First-principles data

corundum (Al₂O₃), interstitial Ni (Niᵢ), charge -1, spin 1/2, about C1 symmetry, nucleus: O with 4 Al at 1.79 to 2.15 Å, 2.72 Å from the atom with the most spin; hybrid DFT (HSE06) (remark: this charge is never the stable one); ¹⁷O HFC principal value A_ii (lowest in magnitude) -78.0 MHz; ¹⁷O principal hyperfine coupling constant (middle by magnitude) -78.3 MHz; ¹⁷O principal hyperfine coupling constant (largest in magnitude) -88.8 MHz; core correction A_1c to the ¹⁷O Fermi-contact hyperfine coupling 1.09 MHz
monoclinic HfO₂, Zr–O complex (Zr_Hf–Oᵢ), charge -1, spin 1/2, about C1 symmetry, nucleus: O with 3 Hf at 2.05 to 2.10 Å, 4.44 Å from the atom with the most spin; hybrid DFT (HSE06) (remark: this charge is never the stable one); ¹⁷O HFC principal value A_ii (lowest in magnitude) -1.95 MHz; ¹⁷O principal hyperfine coupling constant (middle by magnitude) -2.10 MHz; ¹⁷O principal hyperfine coupling constant (largest in magnitude) -11.1 MHz; core correction A_1c to the ¹⁷O Fermi-contact hyperfine coupling 2.36 MHz
wurtzite AlN [P63mc], Li on Al's site next to O on N's site, charge 0, spin 1/2, about Cs symmetry, nucleus: O with 3 Al at 1.86 to 1.88 Å and 1 Li at 2.03 Å, part of the defect, 3.42 Å from the atom with the most spin; hybrid DFT (HSE06); ¹⁷O HFC principal value A_ii (lowest in magnitude) 0.51 MHz; ¹⁷O principal hyperfine coupling constant (middle by magnitude) 0.55 MHz; ¹⁷O principal hyperfine coupling constant (largest in magnitude) -1.39 MHz; core correction A_1c to the ¹⁷O Fermi-contact hyperfine coupling 0.34 MHz
hafnon (HfSiO₄), La–vacancy complex (LaHf–VO), charge 0, spin 1/2, about Cs symmetry, nucleus: O with 1 Si at 1.62 Å and 2 Hf at 2.13 to 2.29 Å, 1.62 Å from the atom with the most spin, mean of 2 alike; hybrid DFT (HSE06) (remark: this charge is never the stable one); ¹⁷O HFC principal value A_ii (lowest in magnitude) -22.3 MHz; ¹⁷O principal hyperfine coupling constant (middle by magnitude) -22.9 MHz; ¹⁷O principal hyperfine coupling constant (largest in magnitude) -52.9 MHz; core correction A_1c to the ¹⁷O Fermi-contact hyperfine coupling 7.73 MHz
α-quartz SiO₂, Mg–S complex (MgSi–SO), charge +1, spin 1/2, about C1 symmetry, nucleus: O with 1 Si at 1.59 Å and 1 Mg at 1.86 Å, 2.53 Å from the atom with the most spin; hybrid DFT (HSE06) (remark: this charge is never the stable one); ¹⁷O HFC principal value A_ii (lowest in magnitude) -27.0 MHz; ¹⁷O principal hyperfine coupling constant (middle by magnitude) -27.4 MHz; ¹⁷O principal hyperfine coupling constant (largest in magnitude) -86.7 MHz; core correction A_1c to the ¹⁷O Fermi-contact hyperfine coupling 16.0 MHz
quartz-type GeO₂, F–Y complex (FO–YGe), charge +1, spin 1/2, about C1 symmetry, nucleus: O with 1 Ge at 1.80 Å and 1 Y at 2.63 Å, with the most spin; hybrid DFT (HSE06); ¹⁷O HFC principal value A_ii (lowest in magnitude) 90.6 MHz; ¹⁷O principal hyperfine coupling constant (middle by magnitude) 94.3 MHz; ¹⁷O principal hyperfine coupling constant (largest in magnitude) -317 MHz; core correction A_1c to the ¹⁷O Fermi-contact hyperfine coupling 116 MHz
monoclinic ZrO₂, C–Ge complex (CO–GeZr), charge +1, spin 1/2, on the O site with 4 Zr at a mean 2.21 Å, about C1 symmetry, nucleus: O with 3 Zr at 2.09 to 2.22 Å, 2.83 Å from the atom with the most spin; hybrid DFT (HSE06) (remark: this charge is never the stable one); ¹⁷O HFC principal value A_ii (lowest in magnitude) -3.81 MHz; ¹⁷O principal hyperfine coupling constant (middle by magnitude) -3.92 MHz; ¹⁷O principal hyperfine coupling constant (largest in magnitude) -8.03 MHz; core correction A_1c to the ¹⁷O Fermi-contact hyperfine coupling 0.78 MHz
Si2N2O [Cmc21], F on O's site next to P on Si's site, charge -1, spin 1/2, about C1 symmetry, nucleus: O with 2 Si at 1.59 to 1.62 Å, 2.84 Å from the atom with the most spin; hybrid DFT (HSE06) (remark: this charge is never the stable one); ¹⁷O HFC principal value A_ii (lowest in magnitude) -20.3 MHz; ¹⁷O principal hyperfine coupling constant (middle by magnitude) -20.7 MHz; ¹⁷O principal hyperfine coupling constant (largest in magnitude) -39.0 MHz; core correction A_1c to the ¹⁷O Fermi-contact hyperfine coupling 4.51 MHz
cubic Y₂O₃, N–Si complex (NO–SiY), charge -1, spin 1/2, on the Y site with 6 O at a mean 2.28 Å, about C1 symmetry, nucleus: O with 4 Y at 2.22 to 2.38 Å, 2.38 Å from the atom with the most spin; hybrid DFT (HSE06) (remark: this charge is never the stable one); ¹⁷O HFC principal value A_ii (lowest in magnitude) -14.2 MHz; ¹⁷O principal hyperfine coupling constant (middle by magnitude) -14.7 MHz; ¹⁷O principal hyperfine coupling constant (largest in magnitude) -23.8 MHz; core correction A_1c to the ¹⁷O Fermi-contact hyperfine coupling 1.97 MHz
tetragonal ZrSiO₄ [I4₁/amd], P substituting for Si (PSi), charge 0, spin 1/2, about Cs symmetry, nucleus: O with 1 P at 1.55 Å and 2 Zr at 2.24 to 2.35 Å, 4.35 Å from the atom with the most spin, mean of 2 alike; hybrid DFT (HSE06) (remark: this charge is never the stable one); ¹⁷O HFC principal value A_ii (lowest in magnitude) -2.62 MHz; ¹⁷O principal hyperfine coupling constant (middle by magnitude) -2.75 MHz; ¹⁷O principal hyperfine coupling constant (largest in magnitude) -3.23 MHz; core correction A_1c to the ¹⁷O Fermi-contact hyperfine coupling -0.05 MHz
wurtzite GaN [P6₃mc], Li–O complex (LiGa–ON), charge 0, spin 1/2, about Cs symmetry, nucleus: O with 3 Ga at 1.95 to 1.97 Å and 1 Li at 2.01 Å, part of the defect, 3.49 Å from the atom with the most spin; hybrid DFT (HSE06); ¹⁷O HFC principal value A_ii (lowest in magnitude) 0.67 MHz; ¹⁷O principal hyperfine coupling constant (middle by magnitude) 0.69 MHz; ¹⁷O principal hyperfine coupling constant (largest in magnitude) -1.36 MHz; core correction A_1c to the ¹⁷O Fermi-contact hyperfine coupling 0.42 MHz
tetragonal rutile SnO₂, Ga–Nb complex (GaSn–NbSn), charge +1, spin 1/2, about Cs symmetry, nucleus: O with 1 Ga at 1.96 Å and 2 Sn at 2.09 to 2.10 Å, 2.78 Å from the atom with the most spin, mean of 2 alike; hybrid DFT (HSE06); ¹⁷O HFC principal value A_ii (lowest in magnitude) 1.32 MHz; ¹⁷O principal hyperfine coupling constant (middle by magnitude) 1.48 MHz; ¹⁷O principal hyperfine coupling constant (largest in magnitude) -13.2 MHz; core correction A_1c to the ¹⁷O Fermi-contact hyperfine coupling 3.81 MHz
h-BN [P6₃/mmc], O–O complex (ON–ON), at the measured lattice, charge -1, spin 1/2, about C1 symmetry, nucleus: O with 2 B at 1.40 to 1.41 Å, part of the defect, 1.41 Å from the atom with the most spin; hybrid DFT (HSE06); ¹⁷O HFC principal value A_ii (lowest in magnitude) 1.06 MHz; ¹⁷O principal hyperfine coupling constant (middle by magnitude) 2.36 MHz; ¹⁷O principal hyperfine coupling constant (largest in magnitude) -41.9 MHz; core correction A_1c to the ¹⁷O Fermi-contact hyperfine coupling 10.9 MHz
rock-salt MgO, Ni substituting for Mg (NiMg), charge -1, spin 1/2, about D2h symmetry, nucleus: O with 5 Mg at 1.99 to 2.09 Å and 1 Ni at 2.23 Å, 2.23 Å from the atom with the most spin, mean of 2 alike; hybrid DFT (HSE06); ¹⁷O HFC principal value A_ii (lowest in magnitude) -7.34 MHz; ¹⁷O principal hyperfine coupling constant (middle by magnitude) -7.58 MHz; ¹⁷O principal hyperfine coupling constant (largest in magnitude) -15.1 MHz; core correction A_1c to the ¹⁷O Fermi-contact hyperfine coupling 1.11 MHz
rutile TiO₂, Tc substituting for Ti (TcTi), charge +1, spin 1, about C2 symmetry, nucleus: O with 2 Ti at 1.94 Å and 1 Tc at 2.04 Å, 2.04 Å from the atom with the most spin; hybrid DFT (HSE06); ¹⁷O HFC principal value A_ii (lowest in magnitude) -2.37 MHz; ¹⁷O principal hyperfine coupling constant (middle by magnitude) 2.72 MHz; ¹⁷O principal hyperfine coupling constant (largest in magnitude) 3.39 MHz; core correction A_1c to the ¹⁷O Fermi-contact hyperfine coupling 0.66 MHz
β-Ga₂O₃, Ca–Ga complex (Ca_Ga–Gaᵢ), charge +1, spin 1/2, on the Ga site with 6 O at a mean 2.00 Å, about C1 symmetry, nucleus: O with 4 Ga at 1.90 to 2.11 Å, 2.92 Å from the atom with the most spin; hybrid DFT (HSE06) (remark: this charge is never the stable one); ¹⁷O HFC principal value A_ii (lowest in magnitude) -69.7 MHz; ¹⁷O principal hyperfine coupling constant (middle by magnitude) -69.7 MHz; ¹⁷O principal hyperfine coupling constant (largest in magnitude) -99.8 MHz; core correction A_1c to the ¹⁷O Fermi-contact hyperfine coupling 7.07 MHz